Calculated properties

r2SCAN meta-GGA gives AlZrSc2N (P4/mmm) an absorptive part ε_2 of the interband dielectric function averaged from 800 to 2500 nm of 7.4.